{"compound": "CaGaGeRh₂", "space_group": "P4/nmm, #129", "method": "DFT-r2SCAN", "nearest-neighbour Rh–Ge distance [Å]": 2.43, "nearest-neighbour Rh–Ga distance [Å]": 2.50, "nearest-neighbour Ca–Rh distance [Å]": 3.18}